Simulation summary

F7RhSr (space group No. 4) by r2SCAN => calculated band gap 0.33 eV